We ran r2SCAN on r2SCAN+rVV10 geometries on a free-standing ZrO2 slab (parent phase: monoclinic P21/c, orientation: (-111), cation layers: 6) (with 2 H2O taken up on each face, doped with 1 Ge for Zr per 44 Å² cell, dopants in the second cation layer) (remark: not checked against measurements) and found that its Ge dopant formation energy with rutile GeO2 as source and monoclinic ZrO2 as sink is 0.977 eV per Ge.